Simulation summary

Q: What does GFN1-xTB (tight binding) give for B4P2AsSb (space group Pmm2) (at 5 GPa)?
A: The volume per atom is 12.9 Å3/atom.

Q: What does PET-OMAD-S (machine-learned potential) give for CsSnH (space group Ama2, no. 40)?
A: The volume per atom is 32.3 Å3/atom.

Task: estimate the PBEsol result for ZnGaSnBi3 (space group C2).
Answer: volume per atom 33.4 Å3/atom

Task: estimate the r2SCAN result for Ba2Ag2S3O (space group Fmmm, no. 69).
Answer: volume per atom 24.1 Å3/atom

Task: estimate the r²SCAN+rVV10 result for Ca3YLu2Ir6 (space group Cmmm, no. 65).
Answer: volume per atom 19.0 Å3/atom

Task: estimate the LDA result for chalcopyrite magnesium silicon nitride (space group I-42d, no. 122).
Answer: volume per atom 10.4 Å3/atom

Task: estimate the PBEsol result for PtPd6Cu (space group Fm-3m).
Answer: volume per atom 14.3 Å3/atom

Task: estimate the GFN1-xTB (tight binding) result for In7PAs6 (space group R3m, no. 160).
Answer: volume per atom 27.9 Å3/atom